{"compound": "Zr₄GeC₂As", "system": "(112̄0) thin film, approximately 8 Å thick, with Ti on the outermost Zr sites", "method": "HSE", "density of states within about 0.2 eV of the Fermi energy [states/eV per atom]": 0.242, "spin polarization P close to the Fermi level [%]": 13.35, "maximum spin magnetic moment on a single atom [μ_B]": 0.366}
{"compound": "Ba₂PtAuAl₄", "space_group": "Amm2, no. 38", "method": "r²SCAN", "density of states within about 0.2 eV of the Fermi energy [states/eV per atom]": 0.494}
{"compound": "(110)-oriented VMo surface", "space_group": "Pm3̄m, no. 221", "system": "d_slab = 12.9 Å", "method": "LDA (VWN)", "density of states within about 0.2 eV of the Fermi energy [states/eV per atom]": 0.905}
{"compound": "UHg2", "space_group": "P6/mmm", "system": "(11-20) surface, 10.1 Å film", "method": "GGA-PBEsol", "density of states within about 0.2 eV of the Fermi energy [states/eV per atom]": 1.931, "spin polarization P close to the Fermi level [%]": 56.33, "maximum spin magnetic moment on a single atom [μ_B]": 2.622}
{"compound": "NaCl-type USb", "method": "PBEsol+SOC", "density of states within about 0.2 eV of the Fermi energy [states/eV per atom]": 3.254, "maximum spin magnetic moment on a single atom [μ_B]": 1.942, "largest orbital moment magnitude on any atom [μ_B]": 3.130, "measured": "ordered moment = 2.82 μB (NaCl type, for U, extrapolated to 0 K, neutron diffraction)"}
{"compound": "(110)-oriented Ti₄IrRh surface", "space_group": "P4/mmm, no. 123", "system": "d_slab = 8.6 Å", "method": "r²SCAN", "density of states within about 0.2 eV of the Fermi energy [states/eV per atom]": 0.936}
{"compound": "(010)-oriented Sc₃RhGaAl₂Sn₂ surface", "space_group": "Amm2, no. 38", "system": "d_slab = 17.9 Å", "method": "r2SCAN+rVV10", "density of states within about 0.2 eV of the Fermi energy [states/eV per atom]": 0.367}
{"compound": "Sn5Te6", "space_group": "C2/m", "system": "(110) surface, 12.4 Å film", "method": "GGA-PBEsol", "density of states within about 0.2 eV of the Fermi energy [states/eV per atom]": 0.497}
{"compound": "MgTiZn₂", "system": "(110) thin film, approximately 9 Å thick, with Cd on the outermost Mg sites", "method": "HSE", "density of states within about 0.2 eV of the Fermi energy [states/eV per atom]": 0.380}
{"compound": "Ca3Cu2Al7", "space_group": "C2/m", "system": "(100) surface, 13.5 Å film", "method": "LDA", "density of states within about 0.2 eV of the Fermi energy [states/eV per atom]": 0.473}
{"compound": "SrIr2Si2", "system": "(100) film, about 8 Å thick (on the ordered crystal's own axes), with Ni for the outermost Ir", "method": "HSE", "density of states within about 0.2 eV of the Fermi energy [states/eV per atom]": 0.495}
{"compound": "YRh2GaSi", "space_group": "P4/nmm", "system": "(100) surface, 6.1 Å film", "method": "GGA-PBEsol", "density of states within about 0.2 eV of the Fermi energy [states/eV per atom]": 0.459}
{"compound": "(110)-oriented WRu₂Al surface", "space_group": "P4/mmm, no. 123", "system": "d_slab = 8.4 Å", "method": "vdW-DF2", "density of states within about 0.2 eV of the Fermi energy [states/eV per atom]": 0.800}
{"compound": "(110)-oriented AuZnGe surface", "space_group": "F4̄3m, no. 216", "system": "d_slab = 10.7 Å", "method": "LDA", "density of states within about 0.2 eV of the Fermi energy [states/eV per atom]": 0.280}
{"compound": "(100)-oriented MoPt₈ surface", "space_group": "I4/mmm, no. 139", "system": "d_slab = 8.3 Å", "method": "SCAN+rVV10", "density of states within about 0.2 eV of the Fermi energy [states/eV per atom]": 1.008}
{"compound": "(0001)-oriented YbHg₃ surface", "space_group": "P6₃/mmc, no. 194", "system": "d_slab = 9.9 Å", "method": "r²SCAN", "density of states within about 0.2 eV of the Fermi energy [states/eV per atom]": 0.529}